Simulation summary

When the reaction Ru(PhEt)(Et-chd) → Ru(PhEt)* + Et-chd (Ru(PhEt)(Et-chd) = (1-ethyl-1,4-cyclohexadiene)(ethylbenzene)ruthenium) at a full inhibitor layer of (dimethylamino)trimethylsilane (bound by SiMe3(NMe2) + H* → SiC3H9* + C2H7N; 2.8 per nm²) on OH-terminated amorphous SiO<sub>2</sub> (4.1 OH nm⁻²) (1.45 nm² supercell) is calculated with HSE06-D3(BJ)//r²SCAN+rVV10 (remark: not checked against measurements; a higher saddle may lie on the way; from a constrained structure, not a true saddle; one patch of a glass that a learned potential made; the constraint may raise the top; the slab has a lower form; the top is only rough), the apparent barrier (transition state vs. separated reactants) is 3.33 eV and the inhibitor-induced shift in transition-state energy (inhibited minus uninhibited surface, each at its best site) is 2.97 eV.